First-principles data

| Compound | System | Theory | Remark | Result |
|---|---|---|---|---|
| the reaction SiClF2* → SiF2* + Cl* on Ni-terminated δ-Ni2Si(100) (axes b < a < c) | - | r²SCAN+rVV10//rev-vdW-DF2 | not checked against measurements | energy change of the surface reaction, each species adsorbed on its own 0.05 eV |
| MoO₂(NH₂)Br₂* dissociation to MoO₂Br₂* + NH₂* on β-Mo₂N(001) (Mo/N termination) | - | rev-vdW-DF2 | this method puts whole depositions too far uphill | energy change of the surface reaction, each species adsorbed on its own -0.68 eV |
| splitting of surface-bound AlO into adsorbed aluminum and oxygen atoms on Mo(321) | - | optB88-vdW//rev-vdW-DF2 | this method puts whole depositions too far uphill | energy change of the surface reaction, each species adsorbed on its own 0.18 eV |
| dissociation of adsorbed NiHCl into adsorbed NiCl and H on Ni(111) | - | RPBE//rev-vdW-DF2 | this method puts whole depositions too far uphill | energy change of the surface reaction, each species adsorbed on its own 0.14 eV |
| a-InGaZnO₄ (6.9 OH/nm²) | reaction O-H* + Ru(EtCp)2 → O-Ru(EtCp)* + EtCpH (Ru(EtCp)2 = bis(ethylcyclopentadienyl)ruthenium), surface cell area 1.16 nm² | optB88-vdW//r²SCAN+rVV10 | not checked against measurements; one patch of a glass that a learned potential made; the slab has a lower form | reaction energy from the separated reactants to the adsorbed products -0.35 eV; overall reaction energy, separated reactants to separated products 1.45 eV; annealed-surface reaction energy, separated reactants to separated products 1.17 eV; byproduct desorption energy, E_des 1.80 eV |
| CH₃CH₂CH₃(ads) → CH₃CH₂CH₂(ads) + H(ads) on Al₃Sc(111) with mixed Al/Sc termination | - | rev-vdW-DF2 | not checked against measurements | energy change of the surface reaction, each species adsorbed on its own 0.09 eV |
| decomposition of HCOOH* to HCOO* + H* over Rh(111) in the presence of coadsorbed cyclopentadienyl (Cp) at 1.9 nm⁻² | supercell area of 1.57 nm² | r²SCAN+rVV10//rev-vdW-DF2 | not checked against measurements; an adsorbed state may be short-lived; the slab's lower magnetic state isn't used | energy change of the surface reaction, each species adsorbed on its own -0.97 eV |
| reaction Al(CH₃)₃* + RuCl₄* → Al(CH₃)₃Cl* + RuCl₃* on the Al-terminated RuAl(100) surface | - | RPBE//rev-vdW-DF2 | this method puts whole depositions too far uphill; an adsorbate has partly split; a bond is so stretched that an adsorbate may be little more than its pieces | energy change of the surface reaction, each species adsorbed on its own -0.17 eV |
| clean Si(001)-2×1 | reaction P (adatom) + Si (top layer) → P (top layer) + Si (adatom) (an adatom's exchange into the top layer), 2.36 nm² cell | rev-vdW-DF2//r²SCAN+rVV10 | not checked against measurements; a bare dimer is flat rather than buckled in some state; the path was followed in a higher electronic state | reaction energy (negative = exothermic) 0.43 eV |
| the reaction CH3Br* → CH3* + Br* on Si-terminated C49-TiSi2(021) (axes a < c < b) | - | r²SCAN+rVV10//rev-vdW-DF2 | not checked against measurements | energy change of the surface reaction, each species adsorbed on its own -2.51 eV |
| the reaction Ru(EtCp)* + O* → Ru* + cyclo[C(CH2CH3)(O)CHCHCHCH]* on Ru(10-15) | - | r²SCAN+rVV10//rev-vdW-DF2 | this method puts whole depositions too far uphill | energy change of the surface reaction, each species adsorbed on its own 1.93 eV |
| decomposition of surface-bound Ni(CH₂CHCH₂)₂ to surface-bound Ni(CH₂CHCH₂) and CH₂CHCH₂ on silicon-terminated NiSi₂(111) | - | rev-vdW-DF2 | this method puts whole depositions too far uphill | energy change of the surface reaction, each species adsorbed on its own -0.58 eV |
| W(110) (clean surface) | reaction Hf(OtBu)4 → Hf(OtBu)3* + OtBu* (Hf(OtBu)4 = tetrakis(tert-butoxo)hafnium) at a full inhibitor layer of butanethiol (bound by BuSH → C4H9* + S* + ½ H2; 2.7 per nm²), less one molecule per cell,, surface cell area 1.48 nm² | r²SCAN+rVV10 | not checked against measurements; the inhibitors move aside, over an unknown barrier | reaction energy from the separated reactants to the adsorbed products -0.44 eV |
| Ti(C₂H₅)F₃(a) → Ti(C₂H₄)F₃(a) + H(a) on the Al-terminated (110) face of Al₃Ti | - | r²SCAN+rVV10//rev-vdW-DF2 | this method puts whole depositions too far uphill | energy change of the surface reaction, each species adsorbed on its own 0.45 eV |
| dissociation of adsorbed SiHF₃ into adsorbed SiF₃ and H on Ir(111) | - | rev-vdW-DF2 | not checked against measurements | energy change of the surface reaction, each species adsorbed on its own -1.51 eV |
| reaction IrCp(CO)2* → Ir(CO)2* + (Cp)* on Si-terminated IrSi(011) (axes b < a < c) | - | optB88-vdW//rev-vdW-DF2 | this method puts whole depositions too far uphill | energy change of the surface reaction, each species adsorbed on its own -1.09 eV |